Computed values

When Se replacing a dangling-bond N atom whose three back-bonds go to Ga, near the SiO2/Al0.25Ga0.75N interface on the polar faces of Al0.25Ga0.75N (distance from interface 2 1.1 Å, within Al0.25Ga0.75N, (000-1) N-face in contact with SiO2) is calculated with TASK (remark: one site in one model; a metastable level in HSE06; the defect moves or rebonds away from this site; the same calculation in HSE06 missed its lab check), the (+2/+1) charge transition level above the VBM of Al0.25Ga0.75N is 0.93 eV and the (+1/0) charge transition level above the VBM of Al0.25Ga0.75N is 0.36 eV.